Q: What does PBE give for P substituting for Se (site 3 of 3) in Pb6SSe5 (C2/m) (10% P)?
A: The lattice constant a is 22.67 Å, the lattice constant b is 4.341 Å, the lattice constant c is 7.497 Å, the mean distance from the doped site to its 6 nearest neighbours is 2.951 Å and the change in volume per atom is -1.817 %.